Simulation summary

InCu3O2 [R-3m], -0.8% biaxial strain in the (0001) plane; PET-OMAD-S (machine-learned potential); energy relative to the unstrained cell: 0.358 meV/atom; mean in-plane stress, positive in tension: -0.474 GPa
InGaO3 [Cm], +2% uniaxial strain along [010]; PET-MAD-S 1.6 (machine-learned potential); energy relative to the unstrained cell: 3.155 meV/atom; uniaxial stress, positive in tension: 4.233 GPa
trigonal SnSi2Ge3 [P3m1], -1% uniaxial strain parallel to [0001]; GFN1-xTB (tight binding); energy relative to the unstrained cell: 0.836 meV/atom; uniaxial stress, positive in tension: -1.082 GPa
A15 V3As [Pm-3n], +0.5% biaxial strain in the (110) plane; PET-OMat-S (machine-learned potential); energy relative to the unstrained cell: 0.587 meV/atom; mean in-plane stress, positive in tension: 1.475 GPa
trigonal ordered WS1.5Se0.5 [P3m1], +2.4% biaxial (0001) strain at constant perpendicular cell length; GFN1-xTB (tight binding); energy relative to the unstrained cell: 13.97 meV/atom; mean in-plane stress, positive in tension: 5.105 GPa
HfTa4W2C7 [R3m], +1.5% biaxial strain in the (0001) plane, other dimensions held; PET-OMat-S (machine-learned potential); energy relative to the unstrained cell: 10.69 meV/atom; mean in-plane stress, positive in tension: 9.891 GPa
trigonal ZnSiN2 [P3m1], +1.6% uniaxial strain parallel to [1-100]; DFT (PBEsol); energy relative to the unstrained cell: 2.097 meV/atom; uniaxial stress, positive in tension: 4.132 GPa
cubic ordered Si0.5Sn0.5 [F-43m], +2% [111] uniaxial strain, lateral dimensions fixed; GFN1-xTB (tight binding); energy relative to the unstrained cell: 3.547 meV/atom; uniaxial stress, positive in tension: 2.066 GPa
Bi2Se [P-3m1], +1.2% uniaxial strain along [11-20]; GFN1-xTB (tight binding) (remark: doubtful: it relaxed to a cell whose proportions differ from the given one's by over 8%); energy relative to the unstrained cell: -21.53 meV/atom; uniaxial stress, positive in tension: 0.281 GPa
LaScBr4Cl2 [Pm], -1.5% uniaxial strain along [001]; PET-OMat-S+D3(BJ) (machine-learned potential); energy relative to the unstrained cell: 1.568 meV/atom; uniaxial stress, positive in tension: -0.032 GPa
Ag2S [Cmcm], +3% uniaxial strain along [100], other dimensions held; DFT (PBEsol); energy relative to the unstrained cell: 6.587 meV/atom; uniaxial stress, positive in tension: 3.568 GPa
rhombohedral ordered Mg0.5Hg0.5S [R3m], -0.8% uniaxial strain parallel to [11-20]; DFT-LDA; energy relative to the unstrained cell: 0.252 meV/atom; uniaxial stress, positive in tension: -0.393 GPa
ZrSnS2Se2, sheet, -0.5% biaxial strain in its plane; DFT (PBE); energy relative to the unstrained cell: 0.551 meV/atom; mean in-plane stress, positive in tension: -0.365 N/m
orthorhombic TiOHCl [Pmm2], (001) plane strained biaxially by +1.6%; r2SCAN meta-GGA (remark: doubtful); energy relative to the unstrained cell: 2.785 meV/atom; mean in-plane stress, positive in tension: 2.393 GPa
tetragonal Zr2LaNaO6 [I-42m], (001) plane strained biaxially by +2%; LAK; energy relative to the unstrained cell: 8.803 meV/atom; mean in-plane stress, positive in tension: 5.194 GPa
monoclinic NbAlO4 [C2/m], +1% [100] uniaxial strain, lateral dimensions fixed; PET-OMat-S+D3(BJ) (machine-learned potential); energy relative to the unstrained cell: 1.065 meV/atom; uniaxial stress, positive in tension: 2.803 GPa
cubic Ti2CaBaO6 [Fm-3m], (111) plane strained biaxially by -1.5%; rigid-ion Morse (force field); energy relative to the unstrained cell: 6.731 meV/atom; mean in-plane stress, positive in tension: -6.073 GPa
Ag3Cu9Sn4 [Pm], +3% uniaxial strain along [001]; SevenNet-l3i5 (machine-learned potential); energy relative to the unstrained cell: 1.869 meV/atom; uniaxial stress, positive in tension: 1.252 GPa
tetragonal Ti2PbSrO6 [I-42m], (001) plane strained biaxially by +0.5%; DFT (PBEsol); energy relative to the unstrained cell: 0.484 meV/atom; mean in-plane stress, positive in tension: 1.568 GPa
tetragonal Cu3Pt2Co3 [P-4m2], +1.5% uniaxial strain parallel to [001]; MACE-MPA-0 (machine-learned potential); energy relative to the unstrained cell: 1.069 meV/atom; uniaxial stress, positive in tension: 1.834 GPa
monoclinic AlGa4InN6 [Cm], +2% biaxial (010) strain at constant perpendicular cell length; PET-OMat-S (machine-learned potential); energy relative to the unstrained cell: 11.64 meV/atom; mean in-plane stress, positive in tension: 7.260 GPa
trigonal Mg3S2Se [P-3m1], (11-20) plane strained biaxially by -1%; PET-MAD-S 1.6 (machine-learned potential); energy relative to the unstrained cell: 1.879 meV/atom; mean in-plane stress, positive in tension: -1.647 GPa
trigonal ordered GaP0.5Sb0.5 [P3m1], (0001) plane strained biaxially by -1%; SevenNet-0 (machine-learned potential); energy relative to the unstrained cell: 1.334 meV/atom; mean in-plane stress, positive in tension: -0.874 GPa
Sc2GaN3 [I4/mmm], -3.6% uniaxial strain along [001]; DFT (PBEsol); energy relative to the unstrained cell: 14.42 meV/atom; uniaxial stress, positive in tension: -12.36 GPa
hexagonal ordered GaTe0.5Se0.5 [P-6m2], -0.8% uniaxial strain parallel to [1-100]; PBE+D3(BJ); energy relative to the unstrained cell: 0.492 meV/atom; uniaxial stress, positive in tension: -0.599 GPa
orthorhombic Sn2CuAg5 [Pmm2], -3% uniaxial strain parallel to [100]; DFT (PBEsol) (remark: doubtful); energy relative to the unstrained cell: 5.171 meV/atom
trigonal In3Au3Co2 [P3m1], +1.5% uniaxial strain parallel to [0001]; DFT-LDA (remark: doubtful); energy relative to the unstrained cell: 0.355 meV/atom
marcasite FeS2, +1.6% uniaxial strain parallel to [001]; DFT (PBE); energy relative to the unstrained cell: 2.660 meV/atom; uniaxial stress, positive in tension: 4.066 GPa
rhombohedral ordered Ta0.5Nb0.5C [R-3m], +2.25% uniaxial strain parallel to [0001]; MACE-MPA-0 (machine-learned potential); energy relative to the unstrained cell: 7.286 meV/atom; uniaxial stress, positive in tension: 9.173 GPa
BaSrSb4O12 [P2/m], -1.5% biaxial strain in the (001) plane; MACE-MPA-0 (machine-learned potential); energy relative to the unstrained cell: 6.063 meV/atom; mean in-plane stress, positive in tension: -4.130 GPa
rocksalt NaI, (001) plane strained biaxially by +2.4%; DFT (PBEsol); energy relative to the unstrained cell: 3.391 meV/atom; mean in-plane stress, positive in tension: 0.837 GPa
monoclinic AlCuCl4 [P2/m], -2.4% uniaxial strain parallel to [100]; PET-OMat-S+D3(BJ) (machine-learned potential); energy relative to the unstrained cell: 1.147 meV/atom; uniaxial stress, positive in tension: -0.720 GPa